r²SCAN gives an ordered substitutional alloy with Al occupying 1/2 of the Ga sites in Ga1 N1 (space group #186) (wurtzite-type, uncharged GaAlN2 cell in space group P3m1 with full (0001) monolayers of Al, [0001] tensile loading with all other stresses relaxed to zero) a length of the most stretched Ga–N bond at 0% tensile strain of 1.965 Å, a length of the most stretched Ga–N bond at 1% tensile strain of 1.975 Å, a length of the most stretched Ga–N bond at 2.5% tensile strain of 1.992 Å, a length of the most stretched Ga–N bond at 5% tensile strain of 2.027 Å, a length of the most stretched Ga–N bond at 7.5% tensile strain of 2.067 Å and a length of the most stretched Ga–N bond at 10% tensile strain of 2.128 Å. ωB97M-V//ωB97X-D3(BJ) gives gaseous HfF3(OMe2) (name: (dimethyl ether)trifluorohafnium) (remark: not checked against measurements) an adiabatic electron affinity of 0.61 eV. r²SCAN predicts that interstitial O at the asymmetric 52.2° grain boundary (3 -4 0)/(2 -11 10) (Σ75) in CsCl-type NiAl (site ranked 3 of 141 from the most stable by a learned potential, 0.81 solute atoms per nm²) (remark: not checked against measurements; may depend on the cell's size) has an E(segregated) − E(most stable site in bulk NiAl) of -2.01 eV. BEEF-vdW on rescaled rev-vdW-DF2 geometries gives substitutional N at the Si site 3.4 Å below the Si/Ti-terminated TiSi(210) surface (axes b < c < a, N relaxes off the site) (remark: the same calculation in rev-vdW-DF2 missed its lab check on pure metals) a substitutional impurity formation energy (μ_N set by gaseous NH3 minus 3/2 H2, μ_Si by bulk solid Si) of 1.24 eV and a segregation energy E_seg with respect to the same type of site at a depth of 5.0 Å (negative if this site is favoured) of -0.36 eV.